Within MS2, Cd2I3Cl [R-3m] is found to have a conduction-band effective mass of 0.46 m_e.

strontium magnesium selenide (Sr3MgSe4) [Pm-3m] was studied in rev-vdW-DF2, where its conduction-band effective mass equals 0.11 m_e.

Within DFT-PBE, SiGeO4 [C222_1] is found to have a conduction-band effective mass of 0.54 m_e.

Within PBE+D3, In4Ga2Se3S3 [Cm] is found to have a conduction-band effective mass of 0.24 m_e.

Within DFT (LDA), a nanosheet of indium selenide (InSe) [R3m] (thickness of 2 layers) is found to have a conduction-band effective mass of 0.14 m_e.

Within DFT-PBEsol, SiGe2S6 [C2] is found to have a conduction-band effective mass of 0.52 m_e.

Within DFT (LDA), Hf2S3Se [Cm] (remark: doubtful) is found to have a conduction-band effective mass of 0.49 m_e.

Within revTPSS, a nanosheet of Zr2SSe3 [Cm] (1-layer) is found to have a conduction-band effective mass of 0.41 m_e.